ordered Sn0.25Si0.75 (No. 166), neutral missing Si atom (next to 4 Si), supercell size: 32 atoms, chemical potential limit: Sn-rich by GGA-PBEsol -> ΔEf 3.07 eV
ordered Hf0.5Zr0.5O2 (No. 115), neutral missing Zr atom, 24-atom cell, chemical potentials of the pure elements by PET-OMat-S (machine-learned potential) -> ΔEf 16.12 eV
rocksalt TaC (No. 225), neutral native C interstitial, supercell size: 32 atoms, chemical potential limit: Ta-rich by r²SCAN -> ΔEf 7.13 eV
Ga3AlP2As2 (R3m), neutral Ga-on-Al antisite, 32-atom cell, from the pure elements by MS2 (remark: doubtful: it includes the strain energy of another functional's geometry) -> ΔEf 0.52 eV
CaMgO4 (P21/c), neutral Ca-on-Mg antisite, 24-atom cell, from the pure elements by MACE-MPA-0 (machine-learned potential) -> ΔEf -0.55 eV
HfS2 (No. 186), neutral H at an interstitial site, supercell size: 24 atoms, chemical potential limit: Hf-rich by PBE+D3(BJ) -> ΔEf 0.74 eV
SrCaIr3O8 (No. 160), neutral antisite Ca on the Ir sublattice, 26-atom cell, chemical potentials of the pure elements by r²SCAN -> ΔEf -4.28 eV
ordered Ge0.5Si0.5O2 (No. 65), neutral missing Ge atom, in-plane biaxial strain of +1.6%, (001)-oriented ({001} in the tetragonal setting), supercell size 24 atoms, elemental reference states by GGA-PBEsol (remark: doubtful: it includes the strain energy of another functional's geometry) -> ΔEf 10.78 eV
GaAl6As7 (No. 8), neutral antisite Ga on the Al sublattice (site 2 of 6), 42-atom cell, chemical potentials of the pure elements by PET-OMat-S (machine-learned potential) -> ΔEf 0.30 eV
Cd3Hg3Se2Te4 (No. 156), neutral missing Hg atom (site 3 of 3), 36-atom cell, chemical potentials of the pure elements by PW91 (remark: doubtful: it includes the strain energy of another functional's geometry) -> ΔEf 1.94 eV
Ru3Ir5 (No. 38), neutral missing Ru atom (site 1 of 3), supercell size: 32 atoms, chemical potential limit: Ir-rich by GGA-PBEsol -> ΔEf 1.71 eV
Au5Cd8 (No. 217), neutral antisite Cd on the Au sublattice (13-fold site), supercell size: 26 atoms, chemical potential limit: Au-rich by MACE-MPA-0 (machine-learned potential) -> ΔEf 0.50 eV
ordered Hf0.5Zr0.5 (No. 187), neutral missing Hf atom, supercell size: 36 atoms, chemical potential limit: Zr-rich by DFT-LDA (remark: doubtful: it includes the strain energy of another functional's geometry) -> ΔEf 2.82 eV
ScHf2C3 (No. 164), neutral missing Sc atom, 24-atom cell, chemical potentials of the pure elements by GGA-PBE (remark: doubtful: it includes the strain energy of another functional's geometry) -> ΔEf 8.29 eV
GeSi2 (P3m1), neutral Si-on-Ge antisite (site 2 of 4), 36-atom cell, Si-rich by SCAN (remark: doubtful: it includes the strain energy of another functional's geometry) -> ΔEf 0.04 eV
ordered GaTe0.25Se0.25S0.5 (No. 160), neutral antisite S on the Se sublattice, 32-atom cell, chemical potentials of the pure elements by DFT-LDA -> ΔEf -0.36 eV
hcp Al (No. 194), neutral vacancy, 72-atom cell, chemical potentials of the pure elements by PW91 (remark: doubtful: it includes the strain energy of another functional's geometry) -> ΔEf 0.42 eV [observed: Al (fcc, Fm-3m): vacancy formation energy 0.68 eV (muon trapping)]
Mn2Co21B6 (No. 225), neutral antisite Mn on the Co sublattice (12-fold site), 29-atom cell, chemical potentials of the pure elements by PET-OMat-S (machine-learned potential) -> ΔEf -0.08 eV
SrAl2Si2 (No. 164), neutral antisite Sr on the Al sublattice, 45-atom cell, chemical potentials of the pure elements by GGA-PBE -> ΔEf 1.78 eV
In3As2Sb (No. 1), neutral missing In atom (site 1 of 6), 24-atom cell, chemical potentials of the pure elements by BLYP (remark: doubtful: it includes the strain energy of another functional's geometry) -> ΔEf 1.34 eV
W3MoS8 (Pmm2), neutral W vacancy (site 2 of 3), 24-atom cell, from the pure elements by PBE+D3(BJ) -> ΔEf 6.44 eV
BiSbSeTe2, neutral Te-on-Bi antisite in a sheet, 20-atom cell, from the pure elements by GGA-PBEsol -> ΔEf 1.20 eV
ordered Mg0.5Cd0.5Ga2O4 (No. 216), neutral missing Ga atom, 28-atom cell, chemical potentials of the pure elements by MACE-MPA-0 (machine-learned potential) -> ΔEf 8.78 eV
romarchite (SnO), neutral missing O atom, supercell size: 32 atoms, chemical potential limit: Sn-rich by PET-MAD-S 1.6 (machine-learned potential) (remark: doubtful: it includes the strain energy of another functional's geometry) -> ΔEf 1.85 eV